DFT results

compound  symmetry  case  theory  net spin moment [Bohr magnetons per atom]
rhombohedral SrMn2B2O7  No. 155  -  DFT-r2SCAN  0.67
MnPd2Ni  Pmm2  -  DFT-PBE  1.15
Pr2CuO4  I4/mmm  -3% uniaxial strain along [100]  DFT-PBEsol  0.50
rhombohedral FeCoNi2  No. 166  -1.5% biaxial (0001) strain at constant perpendicular cell length  DFT-r2SCAN  1.46